Calculated properties

When a C atom (bonded to 3 H and C; C-C 1.48 Å) of intact adsorbed acetylacetone (enol) on bare (0001) β-Si3N4 (adsorbed at a surface density of 0.67 × 10¹⁴ per cm²) is calculated with r2SCAN ΔSCF on r2SCAN+rVV10 geometries (remark: not checked against measurements; the surface is metastable, as it has a lower form; at best metastable, as a reacted form is lower), the C 1s core-level shift (CLS) referenced to the C atom bonded to 3 H and one C, 1.50 Å from the adjacent heavy atom, in an isolated acetylacetone molecule is 0.73 eV, the initial-state part of the C 1s shift (relative to C bonded to 3 H and C in gaseous Hacac, 1.50 Å from its heavy neighbour) is 1.77 eV and the final-state (screening) part of the C 1s shift (relative to C bonded to 3 H and C in gaseous Hacac, 1.50 Å from its heavy neighbour) is -1.04 eV.

We ran PBEsol ΔSCF on r2SCAN+rVV10 geometries on a C atom (in C6H16HfN2; bonded to 3 H and N; one of 2 alike) of the adsorbed product of the step O-H* + O-Hf(NEtMe)3* → (O)2Hf(NEtMe)2* + HNEtMe (earlier: Hf(NEtMe)4 binds at O-H and loses NEtMe as HNEtMe) on α-cristobalite SiO2(101) with 4.9 single silanols per nm² (coverage 0.61 per nm²) (remark: not checked against measurements; the product may have lower forms) and found that its ΔBE(C 1s) relative to C bonded to 3 H and 1 N in Hf(NEtMe)4(g) is 0.47 eV.